With DFT-PBEsol, we obtain for trigonal CaInP (P3m1) an elastic Debye temperature of 294.2 K. Calculations on trigonal Lu2SSeH2 (P-3m1) with DFT-PBEsol yield an elastic Debye temperature of 403.8 K. Calculations on rhombohedral BaPdHgGa (R3m) with DFT-HSE06 yield an elastic Debye temperature of 159.5 K. Calculations on HfV2TaC4 (Pmm2) with DFT-PBEsol yield an elastic Debye temperature of 669.4 K.